Q: What does r²SCAN+U give for Eu2Co(SO4)2(TeO3)2 (space group No. 2)?
A: The states at the Fermi level is 0.34 per eV per atom.

Task: estimate the r²SCAN+rVV10 result for CsTa2S4 (space group Pnnm).
Answer: states at the Fermi level 0.33 per eV per atom

Task: estimate the r2SCAN result for Ta4SiC2P (space group No. 187).
Answer: states at the Fermi level 0.25 per eV per atom

Q: What does r²SCAN+rVV10 give for Ba3Sn2Sb4 (space group No. 12)?
A: The states at the Fermi level is 0.21 per eV per atom.

Task: estimate the r²SCAN+rVV10 result for bismuth monophosphide (BiP) (space group No. 12).
Answer: states at the Fermi level 0.22 per eV per atom

Task: estimate the r2SCAN result for YMg2Cu4 (space group No. 139).
Answer: states at the Fermi level 0.52 per eV per atom

Task: estimate the r2SCAN result for Hf2S3 (space group No. 148).
Answer: states at the Fermi level 0.34 per eV per atom

Q: What does r2SCAN give for NpPt6B2 (space group No. 191)?
A: The states at the Fermi level is 0.34 per eV per atom.

Q: What does r2SCAN give for CaScAs (space group No. 129)?
A: The states at the Fermi level is 0.31 per eV per atom.

Q: What does r2SCAN give for La4Au (space group No. 139)?
A: The states at the Fermi level is 0.98 per eV per atom.

Q: What does r2SCAN give for La3Cu4In2 (space group No. 12)?
A: The states at the Fermi level is 0.65 per eV per atom.

Q: What does r2SCAN give for MoRh (space group No. 123)?
A: The states at the Fermi level is 0.49 per eV per atom.

Q: What does r2SCAN give for Ni2IrPdSi2 (space group No. 99)?
A: The states at the Fermi level is 0.33 per eV per atom.

Q: What does r2SCAN give for LaMgAu2Al2 (space group No. 164)?
A: The states at the Fermi level is 0.49 per eV per atom.

Q: What does r²SCAN+rVV10 give for La4Sb3Te (space group P2/c)?
A: The states at the Fermi level is 0.30 per eV per atom.

Q: What does r2SCAN give for Ti5Ni7 (space group No. 164)?
A: The states at the Fermi level is 0.80 per eV per atom.